We ran r2SCAN on YSc2In2N5 (Immm) ((001) in-plane biaxial strain of +1.6%) and found that its lowest optical phonon at the zone centre (negative if imaginary) is 95.79 cm⁻¹, its mean electronic relative permittivity is 8.872 and its long-wavelength refractive index (mean over directions) is 2.979. We ran GFN1-xTB (tight binding) on SnGe6Pb (P3m1) (remark: without LO-TO splitting) and found that its highest zone-center phonon frequency is 214 cm-1.